Calculated properties

r2SCAN+rVV10 on rescaled PBEsol geometries gives the non-close-packed step running along [11-2] on the (111) surface of nickel disilicide (C1 (fluorite) structure, non-reconstructed stepped (375) surface, whole Si-Ni-Si sandwich outermost, stoichiometric one-layer steps between 9.5 Å terraces, energetically second most favourable edge in PBEsol halfway between the chemical potential limits, edge coordination down to 5 at Si) (remark: this method missed its lab check) a step formation energy per period of 1170 meV and a step formation energy per length of 177.7 meV/Å. rev-vdW-DF2 predicts that adsorbed WCl$_5$ on the clean (001) surface of C54-TiSi$_2$ (adsorbed as the whole molecule, 0.64 per square nanometre) (remark: not checked against measurements; the thin slab distorts; the surface is metastable, as it has a lower form; at best metastable, as a reacted form is lower in r2SCAN+rVV10) has an adsorption energy (negative if bound) of -6.45 eV. HSE06 on r2SCAN geometries predicts that InAlP2 (P-4m2) with S on 6.25% of the P sites (1.4×10²¹ cm⁻³) (ordered alloy, periodic array of neutral dopants, at the undoped r2SCAN lattice, no spin-orbit coupling) (remark: not checked against measurements) has an energy of the conduction valley at 0.21 of the way from Γ to Z relative to the band edge (undoped host) of 0.135 eV, a change on doping in the energy of the conduction valley at 0.21 of the way from Γ to Z relative to the band edge of -0.028 eV, an energy of the conduction valley at R relative to the band edge (undoped host) of 0.323 eV and a change on doping in the energy of the conduction valley at R relative to the band edge of -0.042 eV. ωB97M-V/SMD//B3LYP-D4 predicts that Si-C bond rupture in the SiF$_3$-C$_2$H$_5$ model cluster by F⁻(aq), representing a pristine or plasma-processed low-k film (1 M etchant, 3 more waters treated explicitly, associative channel) (remark: this method missed its lab check; the change with temperature is unreliable) has a Gibbs energy barrier at 80 °C (largest rise from the reactants or any minimum reached first, even off the path) of 135.0 kJ/mol and a log10 of the Eyring rate per bond in s⁻¹ (80 °C, 1 mol/L of etchant) of -7.1. HSE gives gold incorporated on the gallium sublattice (AuGa) in wurtzite gallium nitride (charge +1, spin 3/2, about C3v symmetry, nucleus: N with 4 Ga at 1.94 to 1.95 Å, 4.92 Å from the atom with the most spin, mean of 3 alike) a principal ¹⁴N hyperfine value (smallest in size) of 0.39 MHz, a principal ¹⁴N hyperfine value (middle in size) of 0.41 MHz, a principal ¹⁴N hyperfine value (largest in size) of 1.81 MHz and a core-polarization part of the isotropic ¹⁴N hyperfine coupling of -0.43 MHz. rev-vdW-DF2 gives Nb3 cluster on H-terminated Si(111) (one H per top Si atom) (most stable structure found, including reactions with the surface) (remark: the same calculation in r2SCAN+rVV10 missed its lab check; it reacts with the surface, and a lower structure may well be missing) a binding energy per atom against isolated adatoms (positive if bound) of 1.41 eV. r2SCAN ΔSCF on r2SCAN+rVV10 geometries gives an S atom (bonded to H and C, and to Hf of the surface) of intact adsorbed EtSH on amorphous HfO$_2$ surface with F at an areal density of 6.7 atoms/nm² (at a coverage of 0.84/nm²) (remark: not checked against measurements; one small patch, and a learned potential made the glass; the surface is metastable, as it has a lower form) a core-level S 2p3/2 binding-energy shift (relative to S bonded to H and C in gaseous EtSH) of 0.43 eV, an initial-state part of the S 2p3/2 shift (relative to S bonded to H and C in gaseous EtSH) of 1.74 eV and a final-state (screening) part of the S 2p3/2 shift (relative to S bonded to H and C in gaseous EtSH) of -1.31 eV. harmonic transition-state theory on RPBE//rev-vdW-DF2 predicts that the reaction IrCp(CO)2* → Ir(cyclo[CCHCHCHCH])(CO)2* + H* on Ir(111) precovered with 5.6 NH per nm² (1.61 nm² cell) (remark: the layer has a lower arrangement that the search missed; counts from the reactant's rearranged layer; the top may be too high, as its layer is in a higher form than the reactant's; the search may have missed a lower arrangement of the layer; may be too fast, as any rise to the separated fragments isn't counted) has a log10 of the reaction probability per collision from the gas (300 °C, if the layer doesn't block it) of -16.2. r2SCAN+rVV10//rev-vdW-DF2 gives HCHO* dissociation to HCO* + H* on O/Mo(110) with 10.7 O atoms/nm² (surface cell area 1.12 nm²) (remark: not checked against measurements; the layer rearranges into a lower form than its reference; the layer has a lower arrangement that the search missed) a reaction energy (each species adsorbed separately) of -0.22 eV. HSE predicts that zinc incorporated on the zirconium sublattice (ZnZr) in baddeleyite (zirconium dioxide) (total spin moment of 0 μB in the 0 charge state and 1 μB in the -1 charge state) (remark: one charge is never the lowest (negative U); one vibration describes it poorly; the host also self-traps holes; such barriers missed their lab check, and real ones can be far lower) has a classical capture barrier from the configuration-coordinate curves (hole capture at charge -1) of 0.25 eV. r2SCAN+rVV10 gives one H2O molecule on free-standing graphene with a six-atom hole (one ring) (in its physisorption well) (remark: the molecule can also react with the sheet) a distance of its centre of mass from the sheet's mid-plane of 1.67 Å, a lateral distance of its centre of mass from the defect's centre of 0.04 Å, an angle between the line from the molecule's O to the mean of its H and the normal that points away from the sheet of 173 degrees, a Bader charge of the molecule of -0.03 e, a shortest distance from the molecule's H to the sheet's C of 2.47 Å and a longest O-H bond length in the molecule of 0.969 Å. ωB97M-V/C-PCM//B3LYP-D4 gives the aqueous oxidation of the Al-Sb bond of AlCl2(H2O)-SbH2 (a cluster model of AlSb) by H2O2 (3 further explicit waters, etchant at 1 mol/L, multistep oxidation) (remark: this method missed its lab check; includes the metal's uptake of water; the metal may hold too few waters) a Gibbs energy of the reactant complex relative to the separated reactants (25 °C) of 3.9 kJ/mol, a Gibbs energy of the first transition state relative to the separated reactants (Al-O forms, 25 °C) of 11.4 kJ/mol, a Gibbs energy of the intermediate relative to the separated reactants (with the bond whole and a new group other than water on the metal, 25 °C) of -0.8 kJ/mol, a Gibbs energy of the second transition state relative to the separated reactants (Sb-O forms, Al-Sb breaks, O-O breaks and H transfer, 25 °C) of 33.3 kJ/mol and a Gibbs energy of the product complex relative to the separated reactants (25 °C) of -431.7 kJ/mol. GGA-PBEsol predicts that the band of the scissor of NH2 bonded to Si (6 modes per cell) at the reacting site before the step N-H* + HfCl4 → N-HfCl3* + HCl on β-Si3N4(10-10) with 4.5 NH2 and 4.5 NH per nm² (1.3 nm² cell) (remark: such values missed their lab check in r2SCAN+rVV10) has a harmonic wavenumber (intensity-weighted mean) of 1514 cm-1. rev-vdW-DF2//r2SCAN+rVV10 predicts that the reaction Ga(CH3)3(g) → Ga(CH3)2* + CH3* (dissociative adsorption) at the two atoms of one dimer (bare As and bare As) on clean AlAs(001)-c(4×4)β (the dimer is the middle one of its block, 1.28 nm² cell) (remark: not checked against measurements) has an adsorption energy before reaction (negative if bound) of -0.54 eV and a reaction energy (from the separated reactants to the product) of -0.92 eV. DD-r2SCAN predicts that the complex formed by hafnium incorporated on the silicon sublattice and boron incorporated on the silicon sublattice (HfSi–BSi) in low quartz (silica) (most favourable atomic arrangement for each defect charge) (remark: not checked against measurements) has a transition level above valence band (0/-1) of 3.77 eV, a pressure coefficient of the transition level's height above the valence band (0/-1) of 32 meV/GPa and a pressure coefficient of the transition level's depth below the conduction band (0/-1) of 97 meV/GPa. RPBE//rev-vdW-DF2 gives the reaction Rh(acac)(cod)* → Rh(cod)* + acac* on Rh(211) precovered with 1.1 acac per nm² (1.78 nm² cell, acac: acetylacetonate, cod: 1,5-cyclooctadiene) (remark: the barrier may be far too high, as the path may not begin at the reactant's lowest pose; the reactant is unbound in this method, so this means little) an activation barrier from the adsorbed reactant of 1.41 eV.